(010)-oriented HgAg$_2$SiS$_3$Se surface (Cm, #8), 3.9 Å film / WC / electron affinity 4.74 eV